Simulation summary

At the r2SCAN+rVV10 level, C₂H₆N₂S (space group P-1, no. 2) shows an E(VB) − E(VB−1) of 0.02 eV.

At the r2SCAN+rVV10 level, ordered Sr₀.₈Ca₀.₂Te (space group I4/mmm, no. 139) shows an E(VB) − E(VB−1) of 0.00 eV.